Computed values

In₆P₂NAs₃ in P31m | PBE (remark: doubtful) | elastic stiffness coefficient c44 23.18 GPa | ν_VRH 0.305 | HV (empirical estimate) 3.980 GPa | speed of sound (longitudinal, polycrystalline) 4.207 km/s | transverse sound velocity vt of the polycrystalline aggregate 2.230 km/s | Debye temperature from elastic wave velocities 251.0 K
copper bismuth oxide (CuBiO₂) in P4mm | SevenNet-l3i5 (machine-learned potential) | elastic stiffness coefficient c44 5.43 GPa | ν_VRH 0.387 | speed of sound (longitudinal, polycrystalline) 2.750 km/s | transverse sound velocity vt of the polycrystalline aggregate 1.179 km/s | Debye temperature from elastic wave velocities 161.8 K
indium scandium aluminum nitride (InScAlN₃) in P3m1 | PET-MAD-S 1.6 (machine-learned potential) | elastic stiffness coefficient c44 123.1 GPa | ν_VRH 0.244 | speed of sound (longitudinal, polycrystalline) 8.178 km/s | transverse sound velocity vt of the polycrystalline aggregate 4.759 km/s | Debye temperature from elastic wave velocities 713.5 K
Pt in Fm-3m | r2SCAN | elastic stiffness coefficient c44 57.23 GPa | ν_VRH 0.412 | speed of sound (longitudinal, polycrystalline) 4.027 km/s | transverse sound velocity vt of the polycrystalline aggregate 1.560 km/s | Debye temperature from elastic wave velocities 212.0 K; vs measured: C44 76.5 GPa (single crystal, 300 K), Poisson's ratio 0.397 (fcc, 298 K, annealed), longitudinal speed of sound 4.08 km/s (ultrasonic), transverse speed of sound 1.7 km/s, Debye temperature 230 K (moderate-temperature value)
ZrSiSe in P4/nmm | MACE-MPA-0 (machine-learned potential) | elastic stiffness coefficient c44 84.95 GPa | ν_VRH 0.169 | speed of sound (longitudinal, polycrystalline) 5.864 km/s | transverse sound velocity vt of the polycrystalline aggregate 3.702 km/s | Debye temperature from elastic wave velocities 458.1 K
Sc3Y2N5 in I4/mmm | PET-OMAD-S (machine-learned potential) | elastic stiffness coefficient c44 137.7 GPa | ν_VRH 0.185 | speed of sound (longitudinal, polycrystalline) 8.533 km/s | transverse sound velocity vt of the polycrystalline aggregate 5.306 km/s | Debye temperature from elastic wave velocities 750.4 K
intermetallic NiAgSn₂Al₂ in P6̄m2 | PET-OMat-S (machine-learned potential) | elastic stiffness coefficient c44 7.17 GPa | ν_VRH 0.430 | speed of sound (longitudinal, polycrystalline) 3.475 km/s | transverse sound velocity vt of the polycrystalline aggregate 1.214 km/s | Debye temperature from elastic wave velocities 151.9 K
GeW₂ in I4/mmm | PET-OMAD-S (machine-learned potential) | elastic stiffness coefficient c44 85.08 GPa | ν_VRH 0.352 | speed of sound (longitudinal, polycrystalline) 4.752 km/s | transverse sound velocity vt of the polycrystalline aggregate 2.272 km/s | Debye temperature from elastic wave velocities 307.4 K
InBPSb in R3m | PET-OMat-S (machine-learned potential) | elastic stiffness coefficient c44 34.45 GPa | ν_VRH 0.244 | HV (empirical estimate) 6.323 GPa | speed of sound (longitudinal, polycrystalline) 4.883 km/s | transverse sound velocity vt of the polycrystalline aggregate 2.842 km/s | Debye temperature from elastic wave velocities 333.6 K
intermetallic TiNb₃Ru₈Al₄ in R3̄m | PET-OMat-S (machine-learned potential) | elastic stiffness coefficient c44 106.9 GPa | ν_VRH 0.292 | speed of sound (longitudinal, polycrystalline) 6.398 km/s | transverse sound velocity vt of the polycrystalline aggregate 3.467 km/s | Debye temperature from elastic wave velocities 470.2 K
ordered MgHf₀.₅Zr₀.₅O₃ in P4/mmm | MACE-MPA-0 (machine-learned potential) | elastic stiffness coefficient c44 30.22 GPa | ν_VRH 0.356 | speed of sound (longitudinal, polycrystalline) 7.097 km/s | transverse sound velocity vt of the polycrystalline aggregate 3.352 km/s | Debye temperature from elastic wave velocities 469.3 K
Hg₆SSe₅ in P3m1 | PET-MAD-S 1.6 (machine-learned potential) | elastic stiffness coefficient c44 12.39 GPa | ν_VRH 0.363 | speed of sound (longitudinal, polycrystalline) 2.940 km/s | transverse sound velocity vt of the polycrystalline aggregate 1.364 km/s | Debye temperature from elastic wave velocities 148.6 K